Computed values

Formula; Symmetry; Case; Method; Remark; Formation energy [eV]
monoclinic Hf3 S2 Se6 Ti1; No. 12; neutral sulfur vacancy (V_S), 36-atom supercell, referenced to the pure elements; HSE06+D3(BJ); doubtful: it includes the strain energy of another functional's geometry; 4.2
tetragonal Fe-Ga-Al compound FeGaAl; No. 107; neutral aluminum-on-iron antisite (Al_Fe), 27-atom supercell, referenced to the pure elements; AM05; doubtful: it includes the strain energy of another functional's geometry; 1.7
trigonal As5 B2 Ga4 Sb1; No. 156; neutral arsenic-on-boron antisite (As_B) (site 2 of 2), 36-atom supercell, referenced to the pure elements; MACE-MPA-0 (machine-learned potential); -; -0.8
Mg3Cd3S4Te2; Pm; neutral Cd-on-Mg antisite (site 1 of 3), 48-atom cell, from the pure elements; r²SCAN; -; 1.4
BaMnS2O8; R-3; neutral O vacancy (3-fold site), 36-atom cell, from the pure elements; HSE06; doubtful: it includes the strain energy of another functional's geometry; 3.0
triclinic Cu-Ga-Al compound Cu7GaAl4; No. 2; neutral aluminum vacancy (V_Al) (next to 3 Al, 8 Cu and 1 Ga), 24-atom supercell, referenced to the pure elements; HSE06; doubtful: it includes the strain energy of another functional's geometry; 0.9
monoclinic Ba1 Mn2 O14 Si4 Sr2; No. 5; neutral silicon vacancy (V_Si) (site 2 of 2), 46-atom supercell, referenced to the pure elements; r2SCAN+rVV10; doubtful: it includes the strain energy of another functional's geometry; 10.9
TiSn3S4Se4; Pm; neutral S vacancy (site 1 of 4), 24-atom cell, from the pure elements; r2SCAN+D3(BJ); -; 1.9
tetragonal Ba-Pd-Au-Sn compound Ba2Pd3AuSn4; No. 115; neutral gold-on-palladium antisite (Au_Pd) (4-fold site), 30-atom supercell, referenced to the pure elements; r2SCAN+D3(BJ); -; 0.2
SrLaAuSTe2; Cmcm; neutral S vacancy, 36-atom cell, from the pure elements; HSE06; doubtful: it includes the strain energy of another functional's geometry; 2.4
orthorhombic Ag1 N2 Na1 O4; No. 43; neutral oxygen vacancy (V_O) (3-fold site), 32-atom supercell, referenced to the pure elements; r²SCAN; -; 2.4
tetragonal Ta-Mo compound TaMo3; No. 123; neutral molybdenum vacancy (V_Mo) (next to 4 Mo and 4 Ta), Ta-rich limit, 32-atom supercell; r²SCAN; -; 3.6
Co3Si; Pm-3m; neutral Co vacancy, 32-atom cell, Co-rich; HSE06; doubtful: it includes the strain energy of another functional's geometry; 1.5
MgLaSn; P31m; neutral Sn vacancy (next to 3 La and 6 Mg), 27-atom cell, from the pure elements; r²SCAN; -; 2.0
monoclinic Al3 As3 In2 P2; No. 5; neutral interstitial phosphorus (P_i), 30-atom supercell, referenced to the pure elements; r2SCAN+D4; -; 3.0
tetragonal Ba2Ag6As5 (barium silver arsenide); No. 139; neutral silver vacancy (V_Ag) (4-fold site), 26-atom supercell, referenced to the pure elements; r2SCAN+SOC; doubtful: it includes the strain energy of another functional's geometry; 0.2